PdNiGe (space group P3m1) by PET-OMat-S (machine-learned potential) -> lowest zone-center optical phonon frequency (negative if imaginary) 80.57 cm⁻¹
cubic zirconium orthosilicate (space group F-43m, #216), (110) in-plane biaxial strain of -1.5%, no out-of-plane cell relaxation by PBEsol -> lowest zone-center optical phonon frequency (negative if imaginary) -96.53 cm⁻¹
tetragonal ordered InAs0.5Sb0.5 (space group P-4m2, #115), under 1.5 GPa by RPBE -> lowest zone-center optical phonon frequency (negative if imaginary) 42.04 cm⁻¹
trigonal silicon(IV) sulfide (space group P3_121, #152) by PBEsol -> lowest zone-center optical phonon frequency (negative if imaginary) 58.30 cm⁻¹
monoclinic ordered Ge0.125Si0.875 (space group Cm, #8), under 1 GPa by PBEsol -> lowest zone-center optical phonon frequency (negative if imaginary) 88.14 cm⁻¹
cubic trirubidium antimonide (space group Fm-3m, #225), under 2 GPa by r2SCAN -> lowest zone-center optical phonon frequency (negative if imaginary) 59.17 cm⁻¹
tetragonal ordered Cd0.6Zn0.4S (space group I4/mmm, #139) by SevenNet-l3i5 (machine-learned potential) -> lowest zone-center optical phonon frequency (negative if imaginary) -123.0 cm⁻¹
rhombohedral ScBi2RuO6 (space group R3, #146) by SevenNet-0 (machine-learned potential) -> lowest zone-center optical phonon frequency (negative if imaginary) 66.34 cm⁻¹
SrFe2HfO6 (space group P4/mmm) by MACE-MPA-0 (machine-learned potential) -> lowest zone-center optical phonon frequency (negative if imaginary) -210.2 cm⁻¹
1T-HfS2 (space group P-3m1) by rev-vdW-DF2 -> lowest zone-center optical phonon frequency (negative if imaginary) 150.2 cm⁻¹
tetragonal ordered In0.25Ga0.25Al0.5P (space group P-4m2, #115) by PET-OMat-S (machine-learned potential) -> lowest zone-center optical phonon frequency (negative if imaginary) 69.92 cm⁻¹
trigonal GaAlCO (space group P3m1, #156), uniaxial ε_[0001] = +3.6%, ε⊥ = 0 by PBEsol -> lowest zone-center optical phonon frequency (negative if imaginary) 149.8 cm⁻¹
trigonal zinc tin nitride (space group P3m1, #156) by PBE+D3 -> lowest zone-center optical phonon frequency (negative if imaginary) 84.43 cm⁻¹
CsTlCl2 (space group P-3m1) by PBE -> lowest zone-center optical phonon frequency (negative if imaginary) 17.50 cm⁻¹, average electronic part of the relative permittivity 3.023, directionally averaged long-wavelength refractive index 1.739, refractive index difference ne − no 0.011
orthorhombic stannic oxide (space group C222_1, #20) by PET-OMat-S (machine-learned potential) -> lowest zone-center optical phonon frequency (negative if imaginary) -91.89 cm⁻¹
tetragonal Sr6CN2S (space group P4/mmm, #123) by r2SCAN -> lowest zone-center optical phonon frequency (negative if imaginary) -160.9 cm⁻¹
rhombohedral Na6ZnGa2 (space group R-3m, #166) by PBE -> lowest zone-center optical phonon frequency (negative if imaginary) 41.76 cm⁻¹
IrCoAl4 (space group P4/mmm) by PBEsol -> lowest zone-center optical phonon frequency (negative if imaginary) 128.0 cm⁻¹
orthorhombic Sr2Ca2Bi2O (space group Imm2, #44) by PBE -> lowest zone-center optical phonon frequency (negative if imaginary) 48.17 cm⁻¹
hexagonal HfTaN2 (space group P-6m2, #187) by PBEsol -> lowest zone-center optical phonon frequency (negative if imaginary) 116.8 cm⁻¹
monoclinic Pt4B3 (space group C2/c, #15) by PET-OMat-S (machine-learned potential) -> lowest zone-center optical phonon frequency (negative if imaginary) 38.65 cm⁻¹
trigonal ordered AlP0.5As0.5 (space group P3m1, #156), +1% [11-20] uniaxial strain by r2SCAN -> lowest zone-center optical phonon frequency (negative if imaginary) 52.43 cm⁻¹, average electronic part of the relative permittivity 7.797, directionally averaged long-wavelength refractive index 2.792
Ca5Zn2O7 (space group C2/m) by SevenNet-l3i5 (machine-learned potential) -> lowest zone-center optical phonon frequency (negative if imaginary) -143.0 cm⁻¹
tetragonal ordered Hf0.25Ti0.25Zr0.5O2 (space group I-42m, #121), (110)-plane biaxial strain: +0.75% by PBE -> lowest zone-center optical phonon frequency (negative if imaginary) 90.04 cm⁻¹, average electronic part of the relative permittivity 5.573, directionally averaged long-wavelength refractive index 2.361